compound, space group, method, remark, energy of mixing from TiIrGe and TiCoGe in the Pnma structure [meV/atom]
Ti4CoIr3Ge4, Pm, MS0, doubtful: it includes the strain energy of another functional's geometry, 2.333